| Formula | Symmetry | System | Theory | a-axis length [Å] | Unit-cell edge length c [Å] | Mean dopant-site bond length (CN = 4) [Å] | Relative change in mean atomic volume [%] |
|---|---|---|---|---|---|---|---|
| tetragonal CuBS₂ | I-42d | zinc replacing copper (Zn_Cu), 6.25% Zn doping | r²SCAN | 4.991 | 9.058 | 2.306 | 0.315 |